Within PBEsol ΔSCF on r2SCAN+rVV10 geometries, an N atom (bonded to 2 C and Al; accepting an H bond from O) of intact adsorbed Al(NMe2)3 on am-SiO$_2$ with a surface OH concentration of 4.1 per nm² (surface coverage 0.69 nm⁻²) (remark: not checked against measurements; one small patch, and a learned potential made the glass; the surface is metastable, as it has a lower form; at best metastable, as a reacted form is lower) is found to have a shift in nitrogen 1s binding energy from that of N bonded to 2 C and Al in vapor-phase tris(dimethylamino)aluminum (TDMAA) of 0.54 eV.

Within RPBE ΔSCF on r2SCAN+rVV10 geometries, an N atom (in C8H22MoN4; bonded to 2 C and Mo, and to W of the surface; N-C 1.44 to 1.46 Å, N-Mo 2.29 Å, N-surface W 2.14 Å; one of 2 alike) of reacted Mo(NMe2)4 (split into C8H22MoN4 (on W) and 2 × H (on W)) on pristine tungsten (110) substrate (surface coverage 0.88 nm⁻²) (remark: not checked against measurements; other products may be lower) is found to have a core-level N 1s binding-energy shift (relative to N bonded to 2 C and Mo in gaseous Mo(NMe2)4, after adding the adsorbate-free surface's work function) of -0.33 eV.